Simulation summary

Calculations on a (010)-oriented surface of CoLaC (space group P2₁/c, No. 14) (slab thickness = 9.3 Å) with HSE12s+SOC (remark: doubtful: it includes the strain energy of another functional's geometry) yield a surface energy σ of 1.1 J/m².

With PET-OMat-S (machine-learned potential), we obtain for Bi₄PdRh (space group P4/mmm, No. 123) a C44 of 24.20 GPa, a Poisson's ratio (Voigt–Reuss–Hill average) of 0.344, a longitudinal wave speed cL in a polycrystal of 3.351 km s⁻¹, an aggregate shear-wave velocity VS of 1.633 km s⁻¹ and a Debye temperature from elastic wave velocities of 184.0 K.

Calculations on a (010)-oriented surface of AgBaF₅ (space group P-1, No. 2) (slab thickness = 13.5 Å) with DFT-PBEsol yield a calculated smallest direct gap of 1.359 eV.

Calculations on a (100)-oriented surface of AlInS₂ (space group I4/mcm, No. 140) (slab thickness = 3.9 Å) with DFT (r2SCAN) yield an IP of 5.8 eV.

With DFT (LDA), we obtain for a neutral interstitial carbon atom (Cᵢ) in Cu₁₃Ni₂ (space group P-1, No. 2) (30-atom supercell) a DOS within ~0.4 eV of EF of 0.411 states/eV per atom.

Calculations on Cs2TlTiCl6 (space group R-3) with r2SCAN+D3(BJ) yield a largest atomic spin magnetic moment of 0.872 μ_B.

With DFT-PBEsol, we obtain for a (100)-oriented surface of Zn₂AuBaSi (space group I4mm, No. 107) (slab thickness = 6.6 Å) a surface energy σ of 0.9 J/m².

Calculations on Ga substituting for Ti in CaTiSb2 (space group R-3m) (1 in 7) with DFT (r2SCAN) yield a DOS within ~0.4 eV of EF of 0.394 states/eV per atom.